Simulation summary

crystal; case; method; remark; peak binding force on the escaping fragment [eV/Å]; Δz of the departing fragment at the maximum restoring force [Å]
rearranged form of bare monoclinic HfO2(001), then modified (added HCl: 5.7 per nm²); recoil ejection of HfCl from the surface, HfCl given 15.44 eV along the outward surface normal as one unit, bound by 5 Hf-O and 1 Hf-Cl bonds, Hf 2.21 Å beneath the top atom, 1.06 nm² cell, T = 0 K, one MD run, leaving fragment counted as the kicked atoms and any ligands that stayed on them, without those that detached; r²SCAN molecular dynamics; may be off, as the trajectory didn't conserve energy well; 5.93; 0.59
initially adsorbate-free Al(110) slab with O added at an areal density of 1.1 nm⁻²; recoil ejection of AlO from the surface, AlO incl. shared ligands, outward surface-normal recoil of 6.105 eV (one trajectory), 6 Al-Al and 2 O-Al surface bonds, Al 0.43 Å below the top atom, 0.90 nm² cell, 0 K, fragment: kicked atoms plus attached ligands, detached ones removed; r²SCAN molecular dynamics; -; 2.78; 4.40